compound	system	functional	remark	result
bare W(110)	reaction Hf(MeCp)2Me2 → Hf(MeCp)Me2* + MeCp* (Hf(MeCp)2Me2 = dimethylbis(methylcyclopentadienyl)hafnium) at a full inhibitor layer of acetylacetone (enol) (bound by Hacac → C5H7O2* + ½ H2; 2.7 per nm²), 1.48 nm² cell, gas at 10 Pa	transition-state theory on rev-vdW-DF2//r²SCAN+rVV10	not checked against measurements; from a constrained structure, not a true saddle; the inhibitors move aside, over an unknown barrier; with estimated vibrations	decadic logarithm of the rate coefficient in s⁻¹ for reaction out of the adsorbed state at 250 °C -57.3
clean ruthenium (0001) surface	reaction [C3H4F3S]* + Ru(EtCp)2 → EtCp* + [C3H4F3S]Ru(EtCp) (Ru(EtCp)2 = bis(ethylcyclopentadienyl)ruthenium) at a full inhibitor layer of CF3C2H4SH (bound by CF3C2H4SH → C3H4SF3* + ½ H2; 5.7 per nm²), less one molecule per cell,, lateral cell area 1.57 nm², under 10 Pa of gas	transition-state theory on optB88-vdW//r²SCAN+rVV10	not checked against measurements; an inhibitor lifts off the surface, over an unknown barrier; from a constrained structure, not a true saddle; includes a rearrangement of the surface; the reference layer relaxed to a lower form; the top may be a constrained point on the way into the layer; with estimated vibrations	decadic logarithm of the rate coefficient in s⁻¹ for reaction out of the adsorbed state at 250 °C -25.2
hydroxylated m-HfO2(-111) (2.3 terminal OH/nm², 2.3 bridging OH/nm²)	reaction O-H* + Ru(tmm)(CO)3 → O-Ru(CO)3(tmm·H)* (Ru(tmm)(CO)3 = tricarbonyl(trimethylenemethane)ruthenium), lateral cell area 1.31 nm², under 10 Pa of gas	transition-state theory on optB88-vdW//r²SCAN+rVV10	r2SCAN+rVV10 missed its lab check on sticking probabilities; a lower path may exist; the adsorbed and transition states count from slightly different forms of the surface; the reference surface relaxed to a lower form; the surface rearranged as it relaxed; with estimated vibrations	decadic logarithm of the rate coefficient in s⁻¹ for reaction out of the adsorbed state at 250 °C 0.3
clean copper (111) surface	reaction [C5HF6O2]* + Ru(tmm)(CO)3 → [C5HF6O2]Ru(tmm)(CO)2* + CO (Ru(tmm)(CO)3 = tricarbonyl(trimethylenemethane)ruthenium) at a full inhibitor layer of hexafluoroacetylacetone (enol) (bound by Hhfac → C5HO2F6* + ½ H2; 2.7 per nm²), lateral cell area 1.48 nm², under 10 Pa of gas	transition-state theory on rev-vdW-DF2//r²SCAN+rVV10	not checked against measurements; an unconfirmed saddle; with estimated vibrations	decadic logarithm of the rate coefficient in s⁻¹ for reaction out of the adsorbed state at 250 °C -9.3; log10 γ (γ = reaction probability per collision) at 250 °C -24.9
OH-terminated amorphous SiO2 (4.1 OH nm⁻²)	reaction O-H* + LaCp3 → O-La(C5H5)2* + CpH (LaCp3 = tris(cyclopentadienyl)lanthanum) at a full inhibitor layer of (dimethylamino)trimethylsilane (bound by SiMe3(NMe2) + H* → SiC3H9* + C2H7N; 2.8 per nm²), lateral cell area 1.45 nm², under 10 Pa of gas	transition-state theory on optB88-vdW//r²SCAN+rVV10	not checked against measurements; a spectator ligand has slipped on or left its metal; one patch of a glass that a learned potential made; the slab has a lower form; with estimated vibrations	decadic logarithm of the rate coefficient in s⁻¹ for reaction out of the adsorbed state at 250 °C -14.5
amorphous RuO2 film on Ru(0001) bearing 3.8 OH/nm² (model of the native oxide on Ru)	reaction O-H* + Ru(chd)(CO)3 → O-Ru(CO)3(chd·H)* (Ru(chd)(CO)3 = tricarbonyl(1,3-cyclohexadiene)ruthenium), lateral cell area 1.57 nm², under 10 Pa of gas	transition-state theory on optB88-vdW//r²SCAN+rVV10	r2SCAN+rVV10 missed its lab check on sticking probabilities; a lower, reacted state exists; its electronic state is in doubt; one patch of a glass that a learned potential made; other bonds change too; with estimated vibrations	decadic logarithm of the rate coefficient in s⁻¹ for reaction out of the adsorbed state at 250 °C 0.0
H-terminated Si0.5Ge0.5(100)-(2×1) (one H per dimer atom)	reaction Ge-H* + MoF6 → Ge-MoF5* + HF, lateral cell area 1.22 nm², under 10 Pa of gas	transition-state theory on HSE06-D3(BJ)//r²SCAN+rVV10	r2SCAN+rVV10 missed its lab check on sticking probabilities; a higher saddle may lie on the way; an electron probably moves on adsorption; its electronic state is in doubt; one random arrangement of the alloy; the path was followed in a higher electronic state; with estimated vibrations	decadic logarithm of the rate coefficient in s⁻¹ for reaction out of the adsorbed state at 250 °C -2.4
OH-covered wurtzite CoO(0001) (5.7 bridging OH/nm²) as a model for the native oxide on Co	reaction O-[C6H11]* + Hf(NMe2)4 → O-Hf(NMe2)3* + [C6H11]NMe2* (Hf(NMe2)4 = tetrakis(dimethylamido)hafnium) at a full inhibitor layer of 3-hexyne (bound by hexyne + H* → C6H11*; 2.8 per nm²), less one molecule per cell,, lateral cell area 1.40 nm², under 10 Pa of gas	transition-state theory on optB88-vdW//r²SCAN+rVV10	not checked against measurements; an unconfirmed saddle; this method nearly closes the oxide's gap; with estimated vibrations	decadic logarithm of the rate coefficient in s⁻¹ for reaction out of the adsorbed state at 250 °C -7.1
amorphous Al2O3 with 7.2 OH per nm²	reaction C6H15Si* + H2 → C6H16Si + H* at a full inhibitor layer of butyl(dimethylamino)dimethylsilane (bound by SiMe2(nBu)(NMe2) + H* → SiC6H15* + C2H7N; 2.7 per nm²), 1.11 nm² cell, gas at 10 Pa	transition-state theory on rev-vdW-DF2//r²SCAN+rVV10	r2SCAN+rVV10 missed its lab check on layers' densities and losses; one patch of a glass that a learned potential made; the slab has a lower form; with estimated vibrations	decadic logarithm of the rate coefficient in s⁻¹ for reaction out of the adsorbed state at 250 °C -9.9
β-Si3N4(0001) with 6.0 OH and 6.0 NH per nm², carrying the product of O-H* + Mo(C6H6)2 → O-Mo(C6H6)(C6H6·H)*	reaction Mo(C6H6)(C6H6·H)* + H2 → MoH(C6H6)(C6H6·H)* + H* (with that H on an atom that held the fragment), lateral cell area 1.50 nm², under 10 Pa of gas	transition-state theory on rev-vdW-DF2//r²SCAN+rVV10	not checked against measurements; a higher saddle may lie on the way; a lower path may exist; the slab has a lower form; with estimated vibrations	decadic logarithm of the rate coefficient in s⁻¹ for reaction out of the adsorbed state at 250 °C 2.2
Si(100)-(2×1) with H-Si-Si-H surface dimers (one H per dimer atom)	reaction Si-H* + MoO2(acac)2 → Si-MoO2(acac)* + Hacac (MoO2(acac)2 = bis(acetylacetonato)dioxomolybdenum), lateral cell area 2.36 nm², under 10 Pa of gas	transition-state theory on ωB97M-V//r²SCAN+rVV10	r2SCAN+rVV10 missed its lab check on sticking probabilities; with estimated vibrations	decadic logarithm of the rate coefficient in s⁻¹ for reaction out of the adsorbed state at 250 °C -11.0
hydroxylated monoclinic ZrO2(-111) with 4.5 bridging OH nm⁻²	reaction MoO2(acac)2 → MoO2(acac)* + acac* (MoO2(acac)2 = bis(acetylacetonato)dioxomolybdenum), lateral cell area 1.33 nm², under 10 Pa of gas	transition-state theory on rev-vdW-DF2//r²SCAN+rVV10	this method missed its lab check on sticking probabilities; a lower path may exist; includes a rearrangement of the surface; the saddle may be that of another motion; with estimated vibrations	decadic logarithm of the rate coefficient in s⁻¹ for reaction out of the adsorbed state at 250 °C 6.5